DFT results

GaF3(01-12) (6-fold coordinated site), ligand transfer F* + SiCl2(CH3)2 → Cl* + SiFCl(CH3)2, which hands Cl to a top Ga atom (originally bonded to 6 F), 2.01 nm² surface cell by r²SCAN+rVV10 → length of the new Cl-Ga bond in the product 2.13 Å